Computed values

Ca4Ni4Cd (C2/m) by r2SCAN -> crystal density 4.456 g cm⁻³, average nearest-neighbor distance 2.610 Å, unit-cell parameter a 10.30 Å, unit-cell parameter b 4.293 Å, lattice constant c 9.048 Å, angle β between the conventional lattice vectors a and c 109.1 deg
SnBi2Se2Te2 (Imm2) by r2SCAN -> mean atomic volume 33.0 A^3/atom